Simulation summary

Crystal, Space group, System, Method, Result
NZn, F-43m, on the lattice of CoN, PBEsol, mean density of states in a window of roughly ±0.2 eV centred on E_F 0.596 states/eV per atom; Fermi-surface average of v_F 5.551 10⁵ m/s
C16 Zr2Ni, I4/mcm, -, LAK, mean density of states in a window of roughly ±0.2 eV centred on E_F 0.880 states/eV per atom
AgIn2, P6_3/mmc, -, LDA, mean density of states in a window of roughly ±0.2 eV centred on E_F 0.343 states/eV per atom
Ni2Si2Yb, I4/mmm, -, HSE06, mean density of states in a window of roughly ±0.2 eV centred on E_F 0.487 states/eV per atom
C3GeNb3Sn, Pmm2, +1.5% biaxial strain in the (001) plane, LDA, mean density of states in a window of roughly ±0.2 eV centred on E_F 0.512 states/eV per atom
W3Rh5, Amm2, at 4.5 GPa, optB88-vdW, mean density of states in a window of roughly ±0.2 eV centred on E_F 0.784 states/eV per atom
GaMgPd2, P4/mmm, -, SOGGA, mean density of states in a window of roughly ±0.2 eV centred on E_F 0.451 states/eV per atom; Fermi-surface average of v_F 6.307 10⁵ m/s
CGe4Si3, P3m1, -, HSE12, mean density of states in a window of roughly ±0.2 eV centred on E_F 0.032 states/eV per atom